Relaxed structures from a DFT study of Cu on Al's site at the Al core of the 30° Shockley partial in AlP (F-43m)

They can include metastable forms and reference structures, such as a clean host or a free molecule. Learned potentials proposed many of the starting structures, and made any amorphous part.

The defect in the dipole's cell (Al287CuP288, charge +1, net moment 1 μB), relaxed in r2SCAN:
576
Lattice="20.7067 -18.9869 0.9243 19.6401 18.9869 -0.847 0 0 15.4947" pbc="T T T"
P 12.065 9.077 -0.358
Al 14.315 9.867 -0.252
Al 27.742 9.87 -0.305
P 16.601 5.922 -0.193
P 23.322 5.913 -0.156
Al 18.842 6.703 -0.16
Al 25.548 6.707 -0.209
P 18.814 9.074 -0.183
P 25.518 9.073 -0.223
Al 21.052 9.858 -0.176
P 14.338 12.247 -0.243
P 21.053 12.23 -0.152
Al 16.588 13.032 -0.169
Al 23.284 13.016 -0.178
P 21.161 2.752 -0.071
Al 23.386 3.544 -0.089
Al 16.67 3.555 -0.123
P 16.647 15.409 -0.102
P 23.305 15.388 -0.111
Al 18.9 16.208 -0.068
Al 14.698 0.402 0.046
P 12.534 -0.445 0.129
P 19.061 -0.4 0.059
P 25.761 -0.41 0.077
Al 21.289 0.385 0.051
P 16.964 -3.555 0.197
Al 19.194 -2.768 0.169
Al 25.942 -2.775 0.24
Al 12.557 -2.819 0.272
P 28.29 -6.717 0.382
Al 10.36 -6.078 0.445
P 10.396 -3.753 0.45
P 30.547 -3.489 0.385
Al 30.533 -5.885 0.471
P 8.101 -6.762 0.568
Al 5.881 -2.797 0.675
Al 32.816 -2.747 0.75
P 5.928 -0.414 0.808
Al 3.771 0.426 0.906
P 39.77 -0.401 0.987
Al 37.543 0.401 1.016
P 33.02 -0.37 1.067
P 4.086 2.78 1.149
Al 6.362 3.548 1.22
P 6.418 5.92 1.324
Al 33.33 3.628 1.373
P 33.352 5.985 1.438
Al 8.68 6.679 1.503
P 9.252 -0.594 1.61
P 11.03 2.712 1.609
P 31.091 2.942 1.591
Al 28.878 6.771 1.606
P 28.868 9.126 1.621
Al 10.94 9.887 1.559
Al 13.271 3.544 1.727
P 13.215 5.915 1.653
P 26.671 5.932 1.725
Al 15.463 6.705 1.729
P 15.446 9.079 1.697
Al 17.691 9.865 1.749
Al 24.402 9.857 1.722
P 24.395 12.226 1.744
P 17.8 2.759 1.837
Al 26.721 3.562 1.781
P 19.967 5.914 1.787
Al 22.201 6.7 1.779
P 22.171 9.07 1.759
P 17.704 12.239 1.77
Al 19.946 13.028 1.792
Al 22.234 16.205 1.849
Al 31.09 0.648 1.926
P 24.508 2.756 1.857
Al 20.035 3.545 1.855
P 19.996 15.403 1.862
P 15.728 -0.398 2.036
P 22.419 -0.41 2.002
P 29.033 -0.414 1.986
Al 11.358 0.383 1.983
Al 17.952 0.394 1.997
Al 24.635 0.388 1.988
P 18.082 -16.216 2.09
Al 20.32 -15.417 2.065
P 20.327 -3.561 2.114
Al 15.854 -2.767 2.137
Al 22.561 -2.778 2.124
P 20.389 -13.045 2.154
Al 22.631 -12.257 2.168
Al 15.942 -12.23 2.207
P 15.942 -9.865 2.241
P 22.654 -9.884 2.201
Al 18.175 -9.083 2.199
Al 24.899 -9.1 2.247
P 18.151 -6.714 2.188
P 24.892 -6.726 2.225
Al 20.386 -5.93 2.176
P 13.636 -3.569 2.231
P 27.098 -3.561 2.215
Al 13.677 -5.94 2.266
Al 27.137 -5.937 2.295
Al 9.223 -2.899 2.3
Al 29.344 -2.762 2.264
P 29.407 -9.918 2.388
Al 11.468 -9.102 2.372
P 11.455 -6.742 2.406
P 31.665 -6.708 2.434
Al 6.982 -5.982 2.516
Al 33.924 -5.945 2.611
P 6.997 -3.616 2.563
Al 7.239 0.394 2.618
P 33.975 -3.565 2.675
Al 36.248 -2.787 2.77
P 2.734 -0.406 2.849
Al 0.52 0.404 2.886
P 36.455 -0.415 2.953
Al 34.262 0.401 2.989
P 7.543 2.714 3.141
P 34.401 2.774 3.28
Al 32.243 6.755 3.396
Al 9.825 3.458 3.482
Al 30 3.697 3.55
P 9.818 5.852 3.467
P 29.996 6.035 3.537
P 12.065 9.074 3.517
Al 12.063 6.686 3.569
Al 14.315 9.863 3.623
Al 27.75 9.885 3.572
P 14.336 12.244 3.635
P 14.408 2.752 3.703
P 27.838 2.773 3.726
P 16.594 5.914 3.681
P 23.327 5.918 3.719
Al 18.837 6.701 3.715
Al 25.552 6.715 3.665
P 18.815 9.074 3.69
P 25.525 9.083 3.652
Al 21.053 9.863 3.697
P 21.063 12.238 3.72
Al 16.587 13.025 3.71
Al 23.298 13.03 3.694
P 21.168 2.755 3.804
Al 16.657 3.543 3.755
Al 23.391 3.548 3.786
P 16.641 15.4 3.784
P 23.353 15.408 3.759
Al 18.892 16.201 3.811
P 19.095 -0.403 3.932
Al 14.542 0.392 3.939
Al 21.312 0.389 3.93
Al 27.938 0.402 3.915
P 21.427 -16.211 3.997
Al 16.989 -15.411 4.044
Al 23.677 -15.416 4.015
Al 19.207 -2.771 4.044
P 12.281 -0.409 4.049
P 25.743 -0.414 3.956
P 17.041 -13.038 4.13
P 23.749 -13.044 4.107
Al 19.277 -12.248 4.098
P 19.29 -9.875 4.134
Al 21.529 -9.09 4.134
P 21.513 -6.719 4.121
Al 17.035 -5.93 4.128
Al 23.754 -5.939 4.149
P 16.982 -3.562 4.07
P 23.701 -3.567 4.082
Al 25.94 -2.78 4.122
Al 26 -12.262 4.176
P 26.032 -9.884 4.197
Al 14.829 -9.087 4.19
P 14.807 -6.722 4.187
Al 12.493 -2.775 4.151
P 12.602 -9.88 4.277
Al 28.283 -9.1 4.301
P 28.295 -6.71 4.255
Al 10.305 -5.916 4.327
Al 30.541 -5.89 4.343
P 10.257 -3.51 4.339
P 30.567 -3.483 4.257
P 8.094 -6.737 4.444
Al 5.954 -2.793 4.543
Al 32.855 -2.778 4.613
P 6.219 -0.416 4.633
Al 3.951 0.394 4.751
P 33.152 -0.415 4.93
P 39.746 -0.409 4.878
Al 37.541 0.405 4.922
Al 31.087 0.65 4.934
P 4.116 2.763 5.012
Al 6.38 3.538 5.075
Al 33.356 3.64 5.244
P 6.427 5.914 5.186
P 33.361 5.992 5.317
Al 8.684 6.68 5.369
Al 10.941 9.889 5.432
P 10.985 2.682 5.51
P 31.132 2.916 5.455
P 13.203 5.896 5.531
Al 28.882 6.762 5.496
P 28.87 9.118 5.496
Al 13.246 3.519 5.611
P 26.672 5.933 5.599
Al 15.455 6.694 5.603
P 15.443 9.069 5.57
P 22.167 9.07 5.632
Al 17.69 9.859 5.623
Al 24.398 9.855 5.595
P 17.707 12.233 5.644
P 24.389 12.222 5.622
P 17.804 2.76 5.708
P 24.511 2.755 5.733
Al 20.037 3.547 5.727
Al 26.719 3.567 5.657
P 19.967 5.915 5.659
Al 22.2 6.701 5.652
Al 19.948 13.026 5.663
P 20.002 15.401 5.731
Al 22.24 16.208 5.71
P 15.743 -0.405 5.848
Al 17.96 0.394 5.841
Al 20.319 -15.411 5.943
P 22.429 -0.408 5.89
P 29.172 -0.367 5.85
Al 24.648 0.389 5.885
P 18.08 -16.211 5.97
P 20.388 -13.04 6.028
Al 22.629 -12.247 6.043
P 20.331 -3.559 5.995
Al 15.854 -2.773 5.994
Al 22.565 -2.776 6.004
Al 15.951 -12.225 6.084
P 15.945 -9.861 6.121
P 22.656 -9.875 6.074
Al 18.178 -9.08 6.077
Al 24.902 -9.093 6.123
P 18.153 -6.711 6.068
P 24.9 -6.716 6.099
Al 13.68 -5.947 6.123
Al 20.388 -5.929 6.053
P 13.637 -3.579 6.062
P 27.12 -3.546 6.087
Al 29.366 -2.735 6.134
Al 11.237 0.373 6.067
Al 11.469 -9.11 6.214
P 11.457 -6.751 6.21
Al 27.147 -5.927 6.17
P 29.408 -9.916 6.259
P 31.665 -6.704 6.311
Al 6.975 -5.989 6.402
Al 9.195 -2.893 6.402
Al 33.925 -5.947 6.492
P 6.973 -3.629 6.477
P 33.974 -3.564 6.564
Al 36.245 -2.782 6.654
P 2.767 -0.4 6.657
Al 0.551 0.405 6.726
Al 7.114 0.415 6.707
P 36.425 -0.405 6.849
Al 34.232 0.447 6.901
P 7.502 2.75 7.037
P 9.204 -0.584 7.08
P 34.401 2.801 7.165
P 9.81 5.865 7.342
Al 32.243 6.766 7.276
Al 9.8 3.477 7.369
Al 30.012 3.63 7.428
P 30.014 5.986 7.41
Al 12.06 6.689 7.442
P 12.064 9.077 7.39
Al 27.74 9.871 7.444
Al 25.546 6.707 7.542
P 25.517 9.073 7.524
Al 14.317 9.861 7.496
P 14.341 12.239 7.509
P 14.432 2.756 7.573
P 27.836 2.785 7.603
Al 16.669 3.556 7.625
P 16.599 5.922 7.555
P 23.321 5.914 7.592
Al 18.841 6.704 7.588
P 18.813 9.075 7.565
Al 21.051 9.859 7.572
P 21.051 12.231 7.596
Al 16.591 13.026 7.582
Al 23.283 13.018 7.57
P 23.304 15.389 7.637
P 21.163 2.753 7.677
Al 23.387 3.546 7.662
P 16.654 15.402 7.656
Al 18.906 16.205 7.684
P 19.064 -0.399 7.809
P 25.819 -0.403 7.826
Al 14.696 0.402 7.793
Al 21.293 0.386 7.807
Al 28.026 0.436 7.781
P 21.437 -16.21 7.864
Al 16.997 -15.405 7.928
Al 23.687 -15.416 7.877
P 16.965 -3.555 7.945
Al 19.195 -2.767 7.918
P 12.533 -0.445 7.877
P 17.046 -13.034 8.008
P 23.753 -13.044 7.972
Al 26.006 -12.27 8.043
Al 19.281 -12.244 7.975
P 19.296 -9.873 8.008
Al 21.534 -9.087 8.01
P 21.521 -6.715 7.994
Al 17.025 -5.925 8.003
Al 23.762 -5.931 8.023
P 23.717 -3.558 7.956
Al 12.556 -2.819 8.02
Al 25.959 -2.773 7.999
P 26.034 -9.889 8.068
Al 14.82 -9.08 8.066
P 14.792 -6.712 8.063
P 28.294 -6.711 8.13
P 30.557 -3.48 8.137
P 12.584 -9.857 8.152
Al 28.284 -9.102 8.175
Al 10.358 -6.078 8.192
Al 30.539 -5.887 8.221
P 10.395 -3.753 8.197
P 8.1 -6.762 8.315
Al 5.879 -2.796 8.424
Al 32.841 -2.777 8.503
P 5.928 -0.413 8.556
P 39.798 -0.405 8.74
Al 3.77 0.427 8.656
P 33.098 -0.4 8.806
Al 37.582 0.404 8.788
P 4.085 2.781 8.896
Al 6.361 3.548 8.967
P 6.418 5.92 9.071
Al 33.364 3.637 9.15
P 33.359 5.991 9.192
Al 8.679 6.679 9.25
Al 10.939 9.888 9.306
P 9.251 -0.593 9.357
P 11.029 2.712 9.357
P 31.127 2.927 9.381
P 13.214 5.915 9.401
Al 28.884 6.76 9.359
P 15.445 9.079 9.448
P 28.871 9.118 9.363
Al 31.172 0.632 9.541
Al 13.27 3.544 9.475
P 19.966 5.915 9.534
P 26.673 5.932 9.471
Al 15.462 6.705 9.478
Al 22.2 6.702 9.528
P 22.169 9.071 9.506
Al 17.691 9.864 9.499
Al 24.401 9.858 9.469
P 17.704 12.238 9.523
P 24.395 12.226 9.491
Al 19.945 13.027 9.542
P 17.799 2.76 9.584
P 24.513 2.754 9.602
Al 20.034 3.546 9.602
Al 26.722 3.564 9.553
P 19.996 15.401 9.616
Al 22.234 16.204 9.6
P 22.446 -0.405 9.747
Al 11.357 0.383 9.73
Al 17.95 0.395 9.744
Al 24.673 0.388 9.749
P 18.091 -16.211 9.847
Al 20.328 -15.414 9.817
P 15.727 -0.398 9.783
P 29.124 -0.387 9.789
P 20.393 -13.041 9.902
Al 22.635 -12.253 9.916
P 22.658 -9.879 9.948
Al 18.178 -9.079 9.948
P 18.155 -6.71 9.935
Al 20.39 -5.927 9.923
P 20.334 -3.557 9.86
Al 15.854 -2.767 9.884
Al 22.569 -2.773 9.874
Al 15.95 -12.226 9.961
P 15.945 -9.861 9.99
Al 24.903 -9.095 9.996
P 24.899 -6.718 9.973
Al 13.676 -5.941 10.014
Al 27.145 -5.929 10.047
P 13.636 -3.57 9.978
P 27.117 -3.548 9.968
Al 9.223 -2.898 10.048
Al 29.371 -2.76 10.043
P 29.406 -9.918 10.135
Al 11.469 -9.103 10.12
P 11.455 -6.743 10.152
P 31.662 -6.707 10.185
Al 6.981 -5.981 10.263
P 6.996 -3.616 10.311
Al 33.923 -5.949 10.362
P 33.975 -3.576 10.434
Al 7.239 0.394 10.366
Al 36.242 -2.787 10.522
P 2.737 -0.406 10.602
Al 0.525 0.403 10.647
P 36.463 -0.416 10.696
Al 34.27 0.407 10.799
P 7.542 2.714 10.889
P 34.409 2.785 11.055
Al 9.824 3.458 11.229
P 9.818 5.852 11.214
Al 32.243 6.758 11.155
P 30.001 6.023 11.279
Al 12.063 6.687 11.316
P 12.064 9.075 11.265
Al 27.752 9.883 11.315
Al 30.008 3.676 11.371
P 16.594 5.914 11.429
Al 25.553 6.715 11.413
P 18.815 9.074 11.438
P 25.526 9.083 11.396
Al 14.313 9.867 11.374
Al 21.053 9.863 11.446
P 14.332 12.246 11.389
Al 23.298 13.029 11.442
P 14.407 2.752 11.45
P 21.168 2.755 11.548
P 27.836 2.774 11.481
Al 16.657 3.543 11.502
Al 23.391 3.547 11.533
P 23.328 5.917 11.463
Al 18.837 6.701 11.463
P 21.063 12.237 11.469
Al 16.582 13.029 11.46
P 16.634 15.403 11.538
P 23.353 15.407 11.508
Al 18.884 16.202 11.562
P 21.428 -16.212 11.749
P 19.097 -0.403 11.674
P 25.799 -0.401 11.703
Al 14.541 0.393 11.686
Al 21.316 0.389 11.669
Al 16.989 -15.407 11.805
Al 23.677 -15.416 11.765
Al 19.28 -12.245 11.848
P 16.983 -3.561 11.816
P 23.71 -3.562 11.829
Al 19.208 -2.77 11.789
P 12.28 -0.409 11.795
Al 28.024 0.414 11.763
P 17.047 -13.033 11.882
P 23.749 -13.045 11.856
Al 25.999 -12.263 11.923
P 19.293 -9.872 11.881
P 26.031 -9.886 11.944
Al 14.829 -9.085 11.939
Al 21.531 -9.088 11.882
P 14.808 -6.72 11.933
P 21.516 -6.715 11.867
Al 17.036 -5.929 11.875
Al 23.758 -5.934 11.897
Al 12.492 -2.775 11.898
Al 25.951 -2.768 11.88
P 12.603 -9.876 12.023
Al 28.281 -9.101 12.049
P 28.291 -6.715 12.004
P 30.561 -3.491 12.023
Al 10.306 -5.917 12.073
Al 30.534 -5.882 12.096
P 10.257 -3.51 12.085
P 8.095 -6.738 12.188
Al 5.955 -2.793 12.292
Al 32.841 -2.718 12.353
P 6.22 -0.416 12.383
Al 3.953 0.393 12.503
P 32.992 -0.376 12.578
P 39.733 -0.409 12.632
Al 37.519 0.397 12.683
P 4.116 2.762 12.761
Al 6.38 3.537 12.824
P 6.426 5.913 12.934
Al 33.29 3.648 13.008
Cu 31.095 0.656 13.088
P 33.366 6.005 13.068
Al 8.683 6.68 13.117
P 31.121 2.874 13.214
Al 28.886 6.764 13.238
P 28.87 9.121 13.238
Al 10.939 9.891 13.179
P 10.986 2.682 13.257
P 13.203 5.897 13.278
P 26.672 5.936 13.345
P 15.443 9.071 13.319
Al 24.4 9.853 13.342
Al 13.247 3.52 13.359
Al 26.717 3.566 13.41
P 19.968 5.914 13.406
Al 15.455 6.695 13.351
Al 22.202 6.7 13.399
P 22.169 9.069 13.379
Al 17.689 9.86 13.371
P 17.706 12.234 13.392
P 24.39 12.221 13.369
Al 19.947 13.026 13.411
P 17.804 2.759 13.454
P 24.506 2.753 13.476
Al 20.038 3.545 13.472
P 20.001 15.4 13.478
Al 22.239 16.208 13.457
P 15.743 -0.405 13.593
P 22.425 -0.409 13.626
Al 17.961 0.394 13.584
Al 24.646 0.384 13.614
P 18.08 -16.217 13.724
Al 20.315 -15.415 13.694
P 20.33 -3.559 13.74
Al 15.855 -2.772 13.74
Al 22.564 -2.776 13.748
P 29.2 -0.373 13.66
P 20.386 -13.043 13.777
Al 22.626 -12.251 13.791
Al 15.949 -12.219 13.834
P 22.652 -9.879 13.822
Al 18.179 -9.077 13.824
P 18.154 -6.709 13.815
P 24.892 -6.726 13.847
Al 20.388 -5.928 13.8
P 13.637 -3.578 13.809
P 27.107 -3.565 13.838
Al 11.238 0.373 13.815
P 15.948 -9.855 13.869
Al 24.897 -9.099 13.871
Al 13.68 -5.946 13.87
Al 27.136 -5.935 13.918
Al 29.339 -2.7 13.888
P 29.408 -9.918 14.006
Al 11.469 -9.108 13.961
P 11.457 -6.749 13.957
P 31.661 -6.706 14.058
Al 6.977 -5.991 14.148
Al 9.196 -2.893 14.149
Al 33.913 -5.926 14.238
P 6.975 -3.631 14.224
P 33.952 -3.545 14.308
Al 36.218 -2.766 14.397
P 2.762 -0.4 14.406
Al 0.543 0.402 14.474
Al 7.116 0.415 14.455
P 36.342 -0.388 14.587
Al 34.097 0.435 14.563
P 9.206 -0.584 14.828
P 7.504 2.75 14.785
P 34.379 2.787 14.901
Al 32.232 6.77 15.018
Al 9.801 3.477 15.117
Al 30.008 3.645 15.111
P 9.81 5.865 15.09
P 30 6.007 15.162
Al 12.06 6.69 15.19
P 14.433 2.756 15.321
P 27.829 2.778 15.343
Al 27.971 0.406 15.466
P 21.436 -16.213 15.613
Al 23.686 -15.418 15.625
Al 16.968 -15.415 15.67
P 23.752 -13.047 15.72
Al 19.274 -12.25 15.722
P 21.514 -6.721 15.742
Al 17.024 -5.925 15.75
P 23.703 -3.567 15.703
P 17.04 -13.041 15.754
Al 26.005 -12.272 15.791
P 19.292 -9.878 15.755
P 26.032 -9.893 15.816
Al 14.818 -9.078 15.813
Al 21.529 -9.092 15.757
P 14.792 -6.71 15.811
Al 23.755 -5.938 15.769
P 12.583 -9.851 15.9
Al 28.282 -9.105 15.922
